Simulation summary

[rev-vdW-DF2] O* on Mo(110) with 5.3 pre-adsorbed I* per nm², slab area 1.12 × 10⁻¹⁴ cm² per cell: shortest adsorbate-to-substrate O–Mo bond distance = 2.02 Å